DFT (r2SCAN) predicts that CaPdF4 (I4/mcm) has a largest local moment of 1.41 Bohr magnetons and a μ0M of 0.29 T.
r2SCAN+U predicts that monoclinic Sc2V2O7 (C2/m) (remark: the magnetic order is undecided) has a largest local moment of 0.83 Bohr magnetons, a μ0M of 0.17 T and a ferromagnetic stabilization energy relative to the lowest competing magnetic order of 0.7 meV per magnetic atom.
r2SCAN+U gives tetragonal SrCo2(AsO4)2 (I4_1cd) a largest local moment of 2.61 Bohr magnetons, a μ0M of 0.00 T and a ferromagnetic stabilization energy relative to the lowest competing magnetic order of -5 meV per magnetic atom.
DFT (r2SCAN) predicts that tetragonal TiMnIr2 (P4/mmm) has a largest local moment of 3.68 Bohr magnetons, a μ0M of 0.00 T, a magnitude of the spin polarization at the Fermi level of 0.00 % and a ferromagnetic stabilization energy relative to the lowest competing magnetic order of -132 meV per magnetic atom.
r2SCAN0 gives monoclinic Sr23CuHf4O32 (Cm) (remark: the magnetic order is undecided) a largest local moment of 0.72 Bohr magnetons and a μ0M of 0.01 T.
DFT (r2SCAN) predicts that SrCa3Cu (P21/m) has a largest local moment of 0.06 Bohr magnetons, a μ0M of 0.00 T and a magnitude of the spin polarization at the Fermi level of 0.00 %.
DFT (r2SCAN) predicts that Ti2MnFe3 (P63/mmc) has a largest local moment of 2.86 Bohr magnetons, a μ0M of 1.00 T and a magnitude of the spin polarization at the Fermi level of 33 %.
r2SCAN+rVV10 predicts that monoclinic TiGa15Bi8P8 (C2) (remark: the magnetic order is undecided) has a largest local moment of 0.79 Bohr magnetons, a μ0M of 0.01 T and a ferromagnetic stabilization energy relative to the lowest competing magnetic order of 0.0 meV per magnetic atom.